Calculated properties

Task: estimate the r2SCAN+rVV10 result for Pb3SbTe2 in I4/mmm, tetragonal.
Answer: cell volume per atom 33.1 Å³ per atom

Task: estimate the Boltzmann equation in PET-MAD, on a structure that the potential relaxed and DFT didn't result for Be2AuAlO4 in P-3m1 (temperature: 300).
Answer: MLIP-BTE fraction of phonon thermal conductivity arising from intermode tunneling at 300 K 1.00 %, τ_4ph⁻¹/τ_tot⁻¹ for heat-carrying phonons at T = 300 K (machine-learned potential, Boltzmann equation) 5.0 %, MFP below which phonons contribute 50% of κ_lat at 300 K (ML potential, BTE) 40.2 nm, lattice contribution to the a-axis thermal conductivity at 300 K (MLFF + BTE) 71.28 W/m·K, lattice thermal conductivity κ_b at 300 K from BTE calculations with an ML potential 71.28 W/m·K and c-axis lattice thermal conductivity at 300 K from the Boltzmann transport equation with a machine-learned potential 19.80 W/m·K

Task: estimate the r2SCAN+U result for the (001) surface of tetragonal WO3 in P4/ncc (remark: may be polar).
Answer: surface formation energy 2.60 J m⁻²

Task: estimate the r2SCAN result for PrBO3 in Pnma, orthorhombic.
Answer: orientationally averaged coefficient of linear thermal expansion α_L at 300 K from fully quasiharmonic r²SCAN calculations 12.4 ×10⁻⁶ K⁻¹, degree of cancellation of the positive thermal expansivity contribution by negative-γ phonon modes at T = 300 K (r2SCAN meta-GGA) 0.00 %, lowest linear thermal expansion coefficient in any direction at 300 K (r2SCAN) 7.5 ×10⁻⁶ K⁻¹ and maximum coefficient of linear thermal expansion in any direction at 300 K (r2SCAN) 18.7 ×10⁻⁶ K⁻¹

Task: estimate the Boltzmann equation in r2SCAN result for Ca4LaBiTa2O12 in P1, triclinic (temperature: 300).
Answer: average lattice thermal conductivity at 300 K (r2SCAN) 1.76 W/m·K, minimum over directions of the lattice thermal conductivity κ_l at 300 K from r2SCAN Boltzmann transport 1.68 W/m·K, lattice thermal conductivity anisotropy ratio κ_max/κ_min at 300 K (BTE, r2SCAN) 1.11, mode-averaged phonon linewidth normalized by frequency at 300 K with the r2SCAN meta-GGA 4.2 % and fractional contribution of intermode tunnelling to κ_ph at T = 300 K from the phonon Boltzmann equation in r2SCAN 31.49 %

Task: estimate the r2SCAN+U result for PtWO4 in Cmmm, orthorhombic.
Answer: calculated E_g 0.00 eV

Q: What does r2SCAN give for Sn4Sb in P-3m1, trigonal?
A: The cell volume per atom is 34.8 Å³ per atom.

Task: estimate the r2SCAN result for YCo2Si2 in P4/nmm, tetragonal.
Answer: cell volume per atom 14.4 Å³ per atom

Q: What does r2SCAN give for Ag2Zn2GeSiTe6 in P1, triclinic?
A: The cell volume per atom is 29.9 Å³ per atom.

Task: estimate the r2SCAN result for CaIr2P2(105) surface in I4/mmm, tetragonal.
Answer: electron work function 3.61 eV

Q: What does r2SCAN+rVV10 give for Sm3Bi7 in Immm, orthorhombic?
A: The formation energy from the elements is -0.69 eV atom⁻¹.

Q: What does HSE06 with spin-orbit coupling give for Li2HfNbIrPtGa2 in R3m, rhombohedral?
A: The HSE06 lowest direct band gap minus fundamental band gap, both including spin–orbit coupling is 0.22 eV.

Task: estimate the r2SCAN+rVV10 result for Rb3Ge2Br7(10-2) surface in P2_1/c, monoclinic.
Answer: surface formation energy 0.20 J m⁻²

Task: estimate the G0W0 from r2SCAN result for NiTe2 in Pnma (start: r²SCAN).
Answer: τ_e at 2 eV (G₀W₀) 3.8 fs, electron λ_inel (2 eV, G₀W₀) 1.4 nm, G0W0 hole lifetime at 2 eV 5.1 fs, hole IMFP at 2 eV (G0W0) 0.7 nm and electron λ_inel (5 eV, G₀W₀) 2.3 nm

Q: What does strained cells' levels (r2SCAN, without spin-orbit coupling) give for MgTe in R-3m, rhombohedral (temperature: 900, bands: hse06, carriers: electrons, doping: 19)?
A: The electron deformation potential is 1.6 eV.

Q: What does r2SCAN with independent particles and HSE06's gap, where absorption reaches 1 per μm give for YIrSeS2 in Pnma, orthorhombic (gap: HSE06, wavelength: 800, thickness: 500) (remark: by direct transitions alone, 0.19 eV above the indirect gap)?
A: The absorption onset (α = 1 μm⁻¹) is 2.01 eV.

Task: estimate the r2SCAN+U result for K2NaWF6 in Fm-3m, cubic (remark: the magnetic order is undecided).
Answer: magnetic moment per atom 0.30 μB per atom

Task: estimate the perturbation theory (r2SCAN) result for SiS in Cmc2_1, orthorhombic.
Answer: AMSET input high-frequency relative permittivity 7.1

Q: What does r2SCAN give for ZnWMoN4 in R3m?
A: The density is 9.85 g/cm³, the energy relative to competing phases is 94 meV/atom and the atomisation energy per atom is 5.30 eV atom⁻¹.

Task: estimate the Boltzmann equation in r2SCAN result for Ni5Al6O14 in C2/m, monoclinic (remark: without scattering by spins).
Answer: lattice thermal conductivity anisotropy ratio κ_max/κ_min at 300 K (BTE, r2SCAN) 2.22, minimum over directions of the lattice thermal conductivity κ_l at 300 K from r2SCAN Boltzmann transport 9.46 W/m·K and average lattice thermal conductivity at 300 K (r2SCAN) 14.8 W/m·K

Q: What does HSE06 give for monoclinic Ba2TiO4 (temperature: 300)?
A: The κ_ph at 300 K along the most thermally conductive direction, from the BTE at the HSE06 level is 1.32 W/m·K, the isotropic average of κ_l at 300 K in the absence of isotopic disorder (HSE06 Boltzmann transport calculation) is 1.10 W/m·K, the τ_4ph⁻¹/τ_tot⁻¹ for heat-carrying phonons at T = 300 K (HSE06, Boltzmann equation) is 15.3 %, the phonon mean-free-path at a normalised accumulated thermal conductivity of 0.5 at 300 K (Peierls–Boltzmann equation, HSE06) is 10.7 nm, the κ_lat (a axis, 300 K, HSE06 BTE) is 1.01 W/m·K and the BTE-calculated LTC along the b axis at 300 K using HSE06 is 1.32 W/m·K.

Q: What does Ziman's formula (on r2SCAN's electron-phonon coupling, with PBEsol's spin-orbit correction) give for Sc3HgO in Pm-3m, cubic (spin-orbit: if heavy)?
A: The temperature coefficient of the phonon-limited resistivity at 300 K (r2SCAN, with any spin-orbit correction) is 0.413 % per K.

Task: estimate the r2SCAN result for Pt2ThSe4 in P4_2/mmc, tetragonal.
Answer: shear modulus μ 20 GPa and Young modulus 54 GPa

Task: estimate the r2SCAN result for HfTa2Sn in P4_2/mmc, tetragonal.
Answer: formation energy from the elements -0.08 eV atom⁻¹